Simulation summary

| formula | space group | case | method | result | observed |
|---|---|---|---|---|---|
| SnGeSi2O8 | Immm | +2% uniaxial strain along [100] | r2SCAN | lattice constant a 5.851 Å; lattice constant b 6.085 Å; lattice constant c 6.272 Å; density 5.585 g/cm³; mean distance to the nearest neighbour 1.824 Å; shortest distance from Ge to its first shell of neighbours 1.876 Å | - |
| In2GaPSb2 | I-4m2 | +2% uniaxial strain along [001] | r2SCAN | lattice constant a 4.353 Å; lattice constant c 18.99 Å; density 5.295 g/cm³; mean distance to the nearest neighbour 2.637 Å; shortest distance from Sb to its first shell of neighbours 2.663 Å; longest distance from Sb to its first shell of neighbours 2.806 Å | - |
| La$_3$LuO$_4$Cl$_4$ | I4mm | - | PBE | lattice constant a 5.744 Å; lattice constant c 13.95 Å; density 5.752 g/cm³; mean distance to the nearest neighbour 2.574 Å | - |
| TaPtTe$_4$ | P2/m | - | r2SCAN+rVV10 | lattice constant a 6.196 Å; lattice constant b 3.879 Å; lattice constant c 6.904 Å; density 8.871 g/cm³; mean distance to the nearest neighbour 2.731 Å; β of the conventional cell 90.63 ° | - |
| GeSi9C2 | Cm | +1.5% biaxial strain in the (010) plane | r2SCAN | lattice constant a 18.97 Å; lattice constant b 3.562 Å; lattice constant c 6.380 Å; density 2.853 g/cm³; mean distance to the nearest neighbour 2.096 Å; shortest distance from C to its first shell of neighbours 1.942 Å | - |
| Sr$_2$PbTi$_3$O$_9$ | P4/mmm | - | r2SCAN | lattice constant a 3.921 Å; lattice constant c 11.77 Å; density 6.146 g/cm³; mean distance to the nearest neighbour 2.119 Å; shortest distance from Ti to its first shell of neighbours 1.952 Å; longest distance from Ti to its first shell of neighbours 1.979 Å | - |
| α-Sr2VO4 | I4/mmm | +1.5% biaxial strain in the (110) plane | r2SCAN | lattice constant a 3.811 Å; lattice constant c 12.92 Å; density 5.136 g/cm³; mean distance to the nearest neighbour 2.122 Å; shortest distance from V to its first shell of neighbours 1.905 Å; longest distance from V to its first shell of neighbours 2.022 Å | unstrained Sr2VO4 (K2NiF4 type, I4/mmm): a = 3.837, c = 12.576 Å (powder, X-ray and neutron diffraction) |
| Ti2TaMoAl12 | P4/mmm | - | r2SCAN | lattice constant a 3.807 Å; lattice constant c 16.98 Å; density 4.701 g/cm³; mean distance to the nearest neighbour 2.692 Å; shortest distance from Ta to its first shell of neighbours 2.692 Å; longest distance from Ta to its first shell of neighbours 2.869 Å | - |
| ZrO2 | P42/nmc | +1.5% biaxial strain in the (110) plane | PBE | lattice constant a 3.639 Å; lattice constant c 5.360 Å; density 5.767 g/cm³; mean distance to the nearest neighbour 2.079 Å; shortest distance from O to its first shell of neighbours 2.079 Å; longest distance from O to its first shell of neighbours 2.079 Å | unstrained ZrO2 (tetragonal, P42/nmc): a = 5.11 Å (face-centred fluorite-type cell), density = 6.1 g/cm³ (theoretical density) |
| Ta$_3$VO$_{10}$ | Pm | -3% uniaxial strain parallel to [010] | PBE | lattice constant a 3.941 Å; lattice constant b 3.703 Å; lattice constant c 13.03 Å; density 6.584 g/cm³; mean distance to the nearest neighbour 1.846 Å; shortest distance from O to its first shell of neighbours 1.608 Å | - |
| cubic SrRuO$_3$ | Pm$\bar{3}$m | P = 7.5 GPa | PBE | lattice constant a 3.908 Å; density 6.583 g/cm³; mean distance to the nearest neighbour 2.116 Å; shortest distance from Sr to its first shell of neighbours 2.764 Å; longest distance from Sr to its first shell of neighbours 2.764 Å; change in volume -4.075 % | SrRuO3 (orthorhombic, Pnma) at ambient pressure: density = 6.484 g/cm³ |
| RuCoSi$_2$Sb$_2$ | R3m | - | PBEsol | lattice constant a 4.160 Å; lattice constant c 20.57 Å; density 7.429 g/cm³; mean distance to the nearest neighbour 2.523 Å; shortest distance from Co to its first shell of neighbours 2.490 Å; longest distance from Co to its first shell of neighbours 2.543 Å | - |